According to SevenNet-0 (machine-learned potential), the Gd-Zn compound Gd2Zn17 (R-3m) has a formation enthalpy of -0.25 eV per atom.
According to revTPSS, the Ce-Zr compound CeZr (R-3m) (+1.5% (0001) biaxial strain, out-of-plane dimension fixed) has a DOS within ~0.2 eV of E_F of 2.292 states/eV per atom and a mean magnitude of the group velocity on the Fermi surface of 2.738 10⁵ m/s.
According to DFT-PBEsol, hcp technetium (+1.2% uniaxial strain parallel to [1-100]) has a mean transverse strain ε_trans of -0.368 %.
According to BLYP, the Mn-Fe-Co compound MnFeCo (I4mm) (-1% uniaxial strain parallel to [110]) (remark: doubtful) has a net magnetic moment μ of 0.47 μB/atom.
At the PBE+D3(BJ) level, monoclinic caesium hydrogen sulphate (-1.5% (100) biaxial strain, out-of-plane dimension fixed) shows a calculated lowest direct bandgap of 5.837 eV.
At the DFT-PBE level, KNaNbO6V (Pmmm) (remark: doubtful) shows an electron effective mass of 0.41 m₀.
According to HSEsol, a two-dimensional crystal of zinc(II) chloride has a calculated bandgap energy of 6.18 eV.
According to GFN1-xTB (tight binding), AlB5N6 (P-62m) (-1.5% uniaxial strain parallel to [1-100]) (remark: doubtful) has an electron effective mass of 1.21 m₀.